DFT results

Na2Sr2N in P-3m1 | r²SCAN+rVV10 | density: 2.37 g/cm³ | energy above competing phases: 11 meV/atom | cohesive energy: 2.61 eV/atom | states at Fermi level: 0.38 per eV per atom
Rh2Sn3S3 in R-3, (10-11) surface | r²SCAN+rVV10 | ionization energy: 4.71 eV